DFT results

| compound | symmetry | method | absorption of a small sphere in water (400 to 700 nm) [μm²/μm³] | absorption of a small sphere in water (700 to 1350 nm) [μm²/μm³] |
|---|---|---|---|---|
| La6RhZn5 | No. 71 | DFT-r2SCAN | 18 | 5.5 |